Simulation summary

Within r2SCAN ΔSCF on r2SCAN+rVV10 geometries, a Ga atom (in CH3Ga; bonded to C, and to 2 N and Ga of the surface) of reacted GaMe3 (split into CH3Ga (on Ga and N) and 2 × CH3 (on Ga)) on bare GaN (10$\bar{1}$0) substrate (surface coverage 1.01 nm⁻²) (remark: not checked against measurements; other products may be lower) is found to have a Ga 2p3/2 BE shift vs. Ga with 3 C neighbors in gaseous Me3Ga of -0.04 eV, an initial-state contribution to the Ga 2p3/2 core-level binding-energy shift relative to Ga bonded to 3 C in gaseous GaMe3 of 1.67 eV and a Ga 2p3/2 final-state shift ΔE$_{fs}$, referenced to Ga bonded to 3 C in the free TMGa molecule of -1.71 eV.

A Ga atom (bonded to 3 C, and to O of the surface) of intact adsorbed GaMe3 on α-quartz SiO2(10-10) with 7.6 vicinal silanols per nm² (coverage 0.76 per nm²) was studied in HSE06 ΔSCF on r2SCAN+rVV10 geometries (remark: not checked against measurements), where its Ga 2p3/2 BE shift vs. Ga with 3 C neighbors in gaseous Me3Ga equals -1.13 eV.

Within r2SCAN ΔSCF on r2SCAN+rVV10 geometries, a surface Ga atom (bonded to 5 O, and to O of the adsorbate; 1.7 Å below the adsorbate-free surface's top heavy atom) beside the adsorbed product of the step O-Sn(NMe2)3* + H2O → O-Sn(NMe2)2(OH)* + HNMe2 (earlier: Sn(NMe2)4 binds at O-H and loses NMe2 as HNMe2) on hydroxylated β-Ga2O3(010), with 5.8 terminal OH and 5.8 bridging OH per nm² (coverage 0.73 per nm²) (remark: its lab check passed, but had no case like this; the product may have lower forms) is found to have a ΔBE(Ga 2p3/2) vs. the substrate peak of -0.10 eV, a Ga 2p3/2 CLS in the initial-state approximation, relative to the substrate peak of -0.32 eV and a final-state relaxation term in BE(Ga 2p3/2) − BE(substrate Ga 2p3/2) of 0.22 eV.

Within HSE06 ΔSCF on r2SCAN+rVV10 geometries, a surface Ga atom (bonded to 3 As, and to 2 O of the adsorbate; 2.1 Å below the adsorbate-free surface's top heavy atom) beside reacted O3 (split into O2 (on As and Ga) and O (on As and Ga)) on bare In0.5Ga0.5As(110) (coverage 0.69 per nm²) (remark: its lab check passed, but had no case like this; the alloy is an ordered stand-in; other products may be lower) is found to have a ΔBE(Ga 2p3/2) vs. the substrate peak of 0.19 eV.

Within HSE06 ΔSCF on r2SCAN+rVV10 geometries, a surface Ga atom (bonded to 3 O, and to N of the adsorbate; 1.0 Å below the adsorbate-free surface's top heavy atom) beside the adsorbed product of the step O-Ta(NMe2)4* + H2O → O-Ta(NMe2)3(OH)* + HNMe2 (earlier: Ta(NMe2)5 binds at O-H and loses NMe2 as HNMe2) on amorphous InGaZnO$_4$ bearing 6.9 OH groups per square nanometer (surface coverage 0.86 nm⁻²) (remark: its lab check passed, but had no case like this; one small patch, and a learned potential made the glass; the surface is metastable, as it has a lower form; the product may have lower forms) is found to have a ΔBE(Ga 2p3/2) vs. the substrate peak of 0.22 eV.

A surface Ga atom (bonded to 3 As, and to O of the adsorbate; 0.5 Å below the adsorbate-free surface's top heavy atom) beside intact adsorbed iPrOH on bare GaAs(110) (coverage 0.74 per nm²) was studied in HSE06 ΔSCF on r2SCAN+rVV10 geometries (remark: its lab check passed, but had no case like this), where its ΔBE(Ga 2p3/2) vs. the substrate peak equals 0.18 eV.

Within HSE06 ΔSCF on r2SCAN+rVV10 geometries, a Ga atom (in C4H10Ga; bonded to 2 C, and to 2 N and Al of the surface) of reacted GaEt3 (split into C4H10Ga (on Al and N) and C2H5 (on Al)) on bare AlN (10$\bar{1}$0) substrate (surface coverage 1.08 nm⁻²) (remark: not checked against measurements; other products may be lower) is found to have a ΔE$_B$(Ga 2p3/2) referenced to Ga bonded to 3 C in gas-phase Ga(C2H5)3 of -0.68 eV.

Within r2SCAN ΔSCF on r2SCAN+rVV10 geometries, a Ga atom (in C4H10Ga; bonded to 2 C, and to 2 O of the surface) of the adsorbed product of the step O-H* + GaEt3 → O-GaEt2* + C2H6 on hydroxylated bixbyite In2O3(111), with 3.4 bridging OH per nm² (coverage 0.56 per nm²) (remark: not checked against measurements; the product may have lower forms) is found to have a ΔE$_B$(Ga 2p3/2) referenced to Ga bonded to 3 C in gas-phase Ga(C2H5)3 of -1.85 eV, an initial-state part of the Ga 2p3/2 shift (relative to Ga bonded to 3 C in gaseous GaEt3) of -0.97 eV and a final-state (screening) part of the Ga 2p3/2 shift (relative to Ga bonded to 3 C in gaseous GaEt3) of -0.88 eV.